Calculated properties

| compound | space group | case | method | remark | ΔE_sub [eV] |
|---|---|---|---|---|---|
| MgPt5Pd2 | C2/m | Ag substituting for Pd, 1 in 8 | SCAN+rVV10 | doubtful: it includes the strain energy of another functional's geometry | 0.30 |
| Nb3Te2 | I4/mmm, tetragonal | S_Te, 1/10 substitution | rev-vdW-DF2 | - | -1.13 |
| Zr5Te6 | P-3m1 | Br substituting for Te (site 3 of 3), 1 in 18 | hybrid DFT (HSE06) | - | 0.46 |
| HgSe | P42/mnm | Cu substituting for Hg, 1 in 16 | PET-OMat-S (machine-learned potential) | - | 0.37 |
| Pd2BaPSb | Fmmm, orthorhombic | As_P, 1/6 substitution | DFT (r2SCAN) | - | -0.04 |
| IrPTe | P21/c, monoclinic | C_P, 1/8 substitution | DFT (PBEsol) | - | 4.29 |
| C40 chromium disilicide | - | Ir_Si, 1/18 substitution | hybrid DFT (HSE06) | doubtful: it includes the strain energy of another functional's geometry | 2.42 |
| Fe2U3Si7 | P2/m, monoclinic | Nb_U (next to 2 Fe and 12 Si), 1/6 substitution | DFT (LDA) | doubtful: it includes the strain energy of another functional's geometry | 0.71 |
| IrYO4 | P21/c, monoclinic | S_O (site 1 of 4), 1/32 substitution | DFT (PBEsol) | - | 2.96 |
| AlMg5Ca6 | C2/m, monoclinic | Sn_Mg (site 1 of 3), 1/10 substitution | PET-OMat-S (machine-learned potential) | - | -1.40 |
| W3NbS3Se5 | P3m1, trigonal | Cl_S (site 1 of 3), 1/9 substitution | rVV10 | - | 0.92 |
| Ga2FeLa8 | P-1, triclinic | Ba_La (next to 4 Ga and 10 La), 1/24 substitution | hybrid DFT (HSE06) | - | 0.47 |
| In9Y2Ca | P4/mmm, tetragonal | Mg_In (site 1 of 4), 1/18 substitution | r2SCAN+SOC | - | 0.05 |
| Cr2YO6 | P-31m, trigonal | Ti_Cr, 1/6 substitution | vdW-DF | doubtful: it includes the strain energy of another functional's geometry | -3.27 |
| Sb2Se | P-3m1 | Ge substituting for Sb (site 3 of 3), 1 in 24 | rVV10 | - | 0.44 |
| Mo4W3Ta | Pmmm, orthorhombic | Re_W (site 2 of 2), 1/12 substitution | vdW-DF3-opt1 | - | 0.13 |
| MgCa2Ba | C2/m, monoclinic | Y_Ba, 1/8 substitution | N12 | doubtful: it includes the strain energy of another functional's geometry | 0.35 |
| Ti2PdSi2 | C2/m | Sn substituting for Si (next to 3 Pd, 1 Si and 5 Ti), 1 in 12 | WC | doubtful: it includes the strain energy of another functional's geometry | 2.12 |
| Pt3Sr4P | Pmm2, orthorhombic | Hf_Sr (next to 4 P and 3 Pt), 1/16 substitution | DFT (PBEsol) | - | 0.81 |
| SnSc3CN | P-3m1, trigonal | O_N, 1/6 substitution | hybrid DFT (HSE06) | doubtful: it includes the strain energy of another functional's geometry | -2.01 |
| Zn4Hg2SeTe5 | P3m1, trigonal | Au_Zn (site 1 of 4), 1/12 substitution | SevenNet-l3i5 (machine-learned potential) | - | 0.98 |
| CoNb4P | P4/mcc, tetragonal | B_P, 1/4 substitution | DFT (PBEsol) | - | 1.18 |
| rhombohedral aluminium carbide | - | Se_C (5-fold site), 1/27 substitution | DFT (LDA) | doubtful: it includes the strain energy of another functional's geometry | 2.78 |
| Ga7P4As2Sb | R3m, rhombohedral | In_Ga (site 3 of 7), 1/21 substitution | hybrid DFT (HSE06) | - | 0.38 |